Calculated properties

gas-phase silylation Ir(acac)(CO)2 + SiH4 → Ir(SiH3)(CO)2 + Hacac, Hacac: acetylacetone (enol), acac: acetylacetonate by ωB97X-D3(BJ) → Ir-O distance (reacting bond in the first reactant) 2.04 Å, Ir-O Mayer bond order (reacting bond in the first reactant) 0.94, Hirshfeld charge on the Ir in the first reactant 0.09 e, H-Si distance (reacting bond in the second reactant) 1.48 Å, H-Si Mayer bond order (reacting bond in the second reactant) 0.96
gaseous IrO3⁻, triplet, anion of: iridium trioxide by ωB97X-D3(BJ) → Ir-O distance (center to ligand) 1.739 Å, O-Ir-O angle 120 degrees
gaseous IrO2Cl2⁺, singlet, cation of: dichlorodioxoiridium by ωB97X-D3(BJ) → Ir-O distance (center to ligand) 1.658 Å, Ir-Cl distance (center to ligand) 2.184 Å, Cl-Ir-Cl angle 89 degrees, Cl-Ir-O angle 108 degrees, O-Ir-O angle 129 degrees
transition state of the gas-phase ligand exchange Ir(acac)(CO)2 + Al(C2H5)3 → Ir(C2H5)(CO)2 + Al(C2H5)2(acac), singlet path; acac: acetylacetonate by ωB97X-D3(BJ) → Ir-O distance (breaking bond) 2.08 Å, Ir-O Mayer bond order (breaking bond) 0.50, Al-C distance (breaking bond) 2.04 Å, Al-C Mayer bond order (breaking bond) 0.80, Ir-C distance (forming bond) 2.58 Å, Ir-C Mayer bond order (forming bond) 0.21
gaseous IrO2H, name: hydridodioxoiridium by ωB97X-D3(BJ) → Ir-O distance (center to ligand) 1.669 Å, Ir-H distance 1.581 Å, H-Ir-O angle 106 degrees, O-Ir-O angle 148 degrees
transition state of the gas-phase ligand exchange Ir(acac)(CO)2 + Al(CH3)3 → Ir(CH3)(CO)2 + Al(acac)(CH3)2, singlet path; acac: acetylacetonate by ωB97X-D3(BJ) → Ir-O distance (breaking bond) 2.08 Å, Ir-O Mayer bond order (breaking bond) 0.54, Al-C distance (breaking bond) 2.03 Å, Al-C Mayer bond order (breaking bond) 0.85, Ir-C distance (forming bond) 2.56 Å, Ir-C Mayer bond order (forming bond) 0.23
gaseous Ir(hfac)(C2H4)2⁺, doublet, cation of: bis(ethylene)(hexafluoroacetylacetonato)iridium by ωB97X-D3(BJ) → Ir-O distance (center to ligand) 2.018 Å, Ir-C distance (center to ligand) 2.157 Å, C2H4-Ir-C2H4 angle 98 degrees, smallest C2H4-Ir-O angle 86 degrees, largest C2H4-Ir-O angle 176 degrees, O-Ir-O angle 90 degrees
gaseous IrO2Br2⁻, singlet, anion of: dibromodioxoiridium by ωB97X-D3(BJ) → Ir-O distance (center to ligand) 1.688 Å, Ir-Br distance (center to ligand) 2.512 Å, Br-Ir-Br angle 180 degrees, Br-Ir-O angle 90 degrees, O-Ir-O angle 180 degrees
gaseous IrOCl3⁻, doublet, anion of: trichlorooxoiridium by ωB97X-D3(BJ) (remark: a ground state's spin is unsure) → Ir-O distance 1.694 Å, shortest Ir-Cl distance (center to ligand) 2.269 Å, longest Ir-Cl distance (center to ligand) 2.331 Å, smallest Cl-Ir-Cl angle 89 degrees, largest Cl-Ir-Cl angle 165 degrees, smallest Cl-Ir-O angle 95 degrees
gaseous Ir(OAc)⁺, doublet, cation of: (acetato)iridium by ωB97X-D3(BJ) → Ir-O distance (center to ligand) 1.980 Å, O-Ir-O angle 65 degrees
transition state of the gas-phase ligand exchange Ir(acac)(CO)2 + BCl3 → IrCl(CO)2 + BCl2OC(CH3)(CHC(CH3)(O)), singlet path, step 1 of 2; acac: acetylacetonate by ωB97X-D3(BJ) → Ir-O distance (bond that the reaction breaks) 2.09 Å, Ir-O Mayer bond order (bond that the reaction breaks) 0.44, B-Cl distance (bond that the reaction breaks) 1.90 Å, B-Cl Mayer bond order (bond that the reaction breaks) 0.93, Ir-Cl distance (bond that the reaction forms) 2.65 Å, Ir-Cl Mayer bond order (bond that the reaction forms) 0.33
an intermediate of the gas-phase protolysis Ir(acac)(cod) + HI → Ir(cod)I + Hacac, singlet, whose only reacting bonds are the old Ir-O and the new Ir-I, off the path; Hacac: acetylacetone (enol), acac: acetylacetonate, cod: 1,5-cyclooctadiene by ωB97X-D3(BJ) → Ir-O distance (bond that the reaction breaks) 2.06 Å, Ir-O Mayer bond order (bond that the reaction breaks) 0.79, H-I distance (bond that the reaction breaks) 2.86 Å, H-I Mayer bond order (bond that the reaction breaks) 0.04, Ir-I distance (bond that the reaction forms) 2.64 Å, Ir-I Mayer bond order (bond that the reaction forms) 0.81
gaseous Ir(OH)2⁻, triplet, anion of: dihydroxoiridium by ωB97X-D3(BJ) → Ir-O distance (center to ligand) 1.937 Å, O-Ir-O angle 177 degrees
intermediate of the gas-phase silylation Ir(acac)(cod) + Si2H6 → Ir(SiH3)(cod) + SiH3OC(CH3)(CHC(CH3)(O)), singlet, whose only reacting bonds are the old Ir-O and the new Ir-Si; acac: acetylacetonate, cod: 1,5-cyclooctadiene by ωB97X-D3(BJ) → Ir-O distance (bond that the reaction breaks) 2.07 Å, Ir-O Mayer bond order (bond that the reaction breaks) 0.82, Si-Si distance (bond that the reaction breaks) 3.00 Å, Si-Si Mayer bond order (bond that the reaction breaks) 0.15, Ir-Si distance (bond that the reaction forms) 2.36 Å, Ir-Si Mayer bond order (bond that the reaction forms) 0.92
gaseous Ir(OAc)3, name: tris(acetato)iridium by ωB97X-D3(BJ) → Ir-O distance (center to ligand) 2.071 Å, smallest O-Ir-O angle 63 degrees, largest O-Ir-O angle 166 degrees
gas-phase protolysis Ir(acac)(CO)2 + HCOOH → Ir(HCOO)(CO)2 + Hacac, Hacac: acetylacetone (enol), acac: acetylacetonate by ωB97X-D3(BJ) → Ir-O distance (reacting bond in the first reactant) 2.04 Å, Ir-O Mayer bond order (reacting bond in the first reactant) 0.94, Hirshfeld charge on the Ir in the first reactant 0.09 e, H-O distance (reacting bond in the second reactant) 0.97 Å, H-O Mayer bond order (reacting bond in the second reactant) 0.95
exchange reaction Ir(acac)(CO)2 (g) + BH3 (g) → IrH(CO)2 (g) + BH2OC(CH3)(CHC(CH3)(O)) (g), acac: acetylacetonate by ωB97X-D3(BJ) → Ir-O distance (reacting bond in the first reactant) 2.04 Å, Ir-O Mayer bond order (reacting bond in the first reactant) 0.94, Hirshfeld charge on the Ir in the first reactant 0.09 e, B-H distance (reacting bond in the second reactant) 1.20 Å, B-H Mayer bond order (reacting bond in the second reactant) 0.98, Hirshfeld charge on the B in the second reactant 0.18 e
gaseous Ir(acac)(C4H6)⁻, doublet, anion of: (acetylacetonato)(butadiene)iridium by ωB97X-D3(BJ) → Ir-O distance (center to ligand) 2.018 Å, shortest Ir-C distance (center to ligand) 2.057 Å, longest Ir-C distance (center to ligand) 2.101 Å, C4H6-Ir-O angle 135 degrees, O-Ir-O angle 90 degrees
gaseous IrO2F⁻, doublet, anion of: fluorodioxoiridium by ωB97X-D3(BJ) → Ir-O distance (center to ligand) 1.725 Å, Ir-F distance 1.930 Å, F-Ir-O angle 118 degrees, O-Ir-O angle 124 degrees
gaseous IrOBr2, name: dibromooxoiridium by ωB97X-D3(BJ) → Ir-O distance 1.658 Å, Ir-Br distance (center to ligand) 2.320 Å, Br-Ir-Br angle 119 degrees, Br-Ir-O angle 121 degrees
gaseous IrOCl4⁺, singlet, rearranged, cation of: tetrachlorooxoiridium by ωB97X-D3(BJ) → Ir-O distance 1.635 Å, shortest Ir-Cl distance 2.185 Å
gaseous IrOBr3, name: tribromooxoiridium by ωB97X-D3(BJ) → Ir-O distance 1.661 Å, Ir-Br distance (center to ligand) 2.351 Å, Br-Ir-Br angle 98 degrees, Br-Ir-O angle 119 degrees
gaseous Ir(hfac)(C2H4)2, name: bis(ethylene)(hexafluoroacetylacetonato)iridium by ωB97X-D3(BJ) → Ir-O distance (center to ligand) 2.072 Å, Ir-C distance (center to ligand) 2.095 Å, C2H4-Ir-C2H4 angle 97 degrees, smallest C2H4-Ir-O angle 87 degrees, largest C2H4-Ir-O angle 177 degrees, O-Ir-O angle 90 degrees
gaseous Ir(OMe)⁺, quartet, cation of: methoxoiridium by ωB97X-D3(BJ) → Ir-O distance 1.819 Å